compound, symmetry, case, functional, remark, result
elementary step SiBrI2* → SiI2* + Br* on Si-terminated MoSi2(10-11) (hexagonal phase), -, -, r2SCAN+rVV10//rev-vdW-DF2, not checked against measurements; the surface itself rearranges, "reaction energy relative to isolated adsorbed species, without coadsorbate interactions -0.89 eV"
gallium-doped wurtzite AlN (33.3% of cation sites), -, "fully relaxed, one Al32Ga16N48 SQS, lowest unconstrained polarization switching pathway found for 48 f.u.", LDA, not checked against measurements, "energy barrier to polarisation reversal, ΔEb 103.8 meV per formula unit"
clean Mo(110) surface, -, "reaction C4H10O3P* → C4H10O2P* + O* at a full inhibitor layer of butylphosphonic acid (bound by BuPO3H2 → PC4H10O3* + ½ H2; 5.9 per nm²), lateral cell area: 1.54 nm²", transition-state theory on r2SCAN+rVV10, "this method missed its lab check on layers' densities and losses; a structure isn't fully relaxed; faster ways of decomposing weren't searched; other bonds change too; the product can fall back, so it assumes a further step that takes 1 s; the products may lie far above their lowest places", "log10(net TOF / s⁻¹) at 150 °C, without competing reactions -7.7; log10(net TOF / s⁻¹) at 250 °C, without competing reactions -3.7; log10(net TOF / s⁻¹) at 350 °C, without competing reactions -1.4; log10(net TOF / s⁻¹) at 450 °C, without competing reactions -1.0"
gaseous Mo(CO)(NH3)⁻, -, "quartet, anion of: ammine(carbonyl)molybdenum", ωB97M-V//ωB97X-D3(BJ), spin-contaminated, electronic energy of the sextet state with respect to the quartet state 0.43 eV
zinc-blende AlAs, -, Cr_i, DD-RSH-CAM, a lower state may be missing; a charge may not be stable; a further charge may be stable; this method missed its lab check, q_max (stable charge states) 2 e
diamond cubic Si, Fd-3m, "Ge on Si's site next to interstitial N, charge 0, Cs symmetry", RPBE at r2SCAN's lattice, further local modes may be missing, "⟨d(N–Si)⟩ (defect N, 3 neighbors, 64-site cell, 1 k-point) 1.762 Å"
unsupported 5-cation-layer Hf0.5Zr0.5O2 (101) slab cleaved from the tetragonal P42/nmc phase, -, "indexing cell 3.6 × 3.6 × 5.2 Å, alternate-plane Hf/Zr order, substitution per face: 2 NH for O per 45 Å²", r2SCAN+rVV10, not checked against measurements; sensitive to the arrangement of H, mean length of the bonds from μ_3-NH to cations on the higher-vacuum-level face 2.33 Å; avg. Bader charge of 3-fold cation-coordinated NH on the slab face with higher E_vac -1.24 e; mean d(M–O_3c) on the higher-E_vac face 2.20 Å; average Bader charge of 3-fold cation-coordinated oxygen at the higher-vacuum-level surface -1.35 e; mean d(M–O_4c) on the higher-E_vac face 2.21 Å; average Bader charge of 4-fold cation-coordinated oxygen at the higher-vacuum-level surface -1.34 e
CHNH2 adsorbed on Ir(111), -, -, optB88-vdW//rev-vdW-DF2, the same calculation in rev-vdW-DF2 missed its lab check, "formation energy E_f with respect to gaseous CH4, NH3 and H2 0.29 eV"
amorphous Si3N4 surface with 4.3 NH2 nm⁻² and 4.3 NH nm⁻², -, "Mo(C6H6)2 adsorbed, lateral cell area: 1.16 nm²", transition-state theory on rev-vdW-DF2//r2SCAN+rVV10, not checked against measurements; a structure isn't fully relaxed; one patch of a glass that a learned potential made; the slab has a lower form, "activation energy of non-dissociative desorption at 250 °C (Arrhenius) 0.59 eV; log10[k_des,mol (s⁻¹)] at 150 °C 9.6; log10[k_des,mol (s⁻¹)] at 250 °C 11.0; log10[k_des,mol (s⁻¹)] at 350 °C 11.9; log10[k_des,mol (s⁻¹)] at 450 °C 12.5"
amorphous Ga-Zn oxide (Ga:Zn = 5:1), -, "O atom (of a hydroxyl; neighbours Ga at 1.85 Å (which has 4 O), Zn at 2.01 Å (5 O); H at 0.966 Å; 0.97 Å from the defect) at interstitial H (charge +1; as a hydroxyl; nearest metals Ga at 2.5 Å, Zn at 2.6 Å, Ga at 2.8 Å, Ga at 3.4 Å and Zn at 3.5 Å)", HSE06 ΔSCF on r2SCAN geometries, "a learned potential made the glass; includes a lasting rearrangement of the glass; without the cell's charged background, about 0.2 eV higher per unit of positive charge", O 1s XPS binding energy shift vs. the mean over O atoms in the defect-free film 1.29 eV
electron-impact fragmentation of BO(OH) gas into the anion BO⁻ and the cation OH⁺, -, -, r2SCAN-D4//ωB97X-D3(BJ), not checked against measurements, thermochemical reaction threshold ΔE(0 K) 16.60 eV
"CoCp2 adsorbed on fluorinated α-Al2O3(0001), with 15.3 bridging F per nm²", -, "molecular adsorption, coverage 0.73 nm⁻²", ωB97M-V//r2SCAN+rVV10, not checked against measurements, Ead (negative values indicate attraction to the surface) -0.45 eV
"free-standing HfO2 slab (parent phase: polar orthorhombic Pca21, orientation: (101), cation layers: 8)", -, "c as the polar axis, biaxial strain of -3%, no adsorbates, positive and negative faces defined by the unrelaxed slab's polarization", LDA on r2SCAN+rVV10 geometries, "not checked against measurements; the film left that phase as it relaxed, and what it became depends on the search", "slab excess energy over the equally strained bulk, divided by the combined area of both faces 2.212 J/m^2; energy above the unstrained bulk P21/c phase 682.4 meV per cation; vacuum level difference between the polar faces (positive minus negative) 0.00 eV"
bare Ru(0001), -, "reaction [C5H6O2]H* + HfCp(NMe2)3 → [C5H6O2]Hf(C5H5)(NMe2)2* + HNMe2 (HfCp(NMe2)3 = (cyclopentadienyl)tris(dimethylamido)hafnium) at a full inhibitor layer of acetylacetone (enol) (bound by Hacac → C5H7O2* + ½ H2; 2.5 per nm²), less one molecule per cell,, 1.57 nm² cell, gas at 10 Pa", transition-state theory on optB88-vdW//r2SCAN+rVV10, not checked against measurements; with estimated vibrations, "log10(net TOF / s⁻¹) at 150 °C, without competing reactions 4.1; log10(net TOF / s⁻¹) at 250 °C, without competing reactions 3.5; log10(net TOF / s⁻¹) at 350 °C, without competing reactions 1.9"
clean Cu(111) surface, -, "Al atom (bonded to 2 C, and to 3 Cu of the surface) of intact adsorbed AlHMe2, adsorbed at an areal density of 1.14/nm²", r2SCAN+rVV10, -, d(Al–C) 1.97 Å; shortest Al(adsorbate)–Cu(surface) bond length 2.49 Å; d_max(Al–Cu_surf) 2.66 Å; perpendicular height above the outermost heavy atom of the adsorbate-free substrate 2.2 Å
alpha-quartz SiO2, -, "Pt_i, charge -1, spin 1/2, about C1 symmetry, nucleus: O with 2 Si at 1.61 to 1.72 Å, 2.84 Å from the atom with the most spin", HSE06, this charge is never the stable one, site-projected net spin of p character (PAW sphere) 0.036 electrons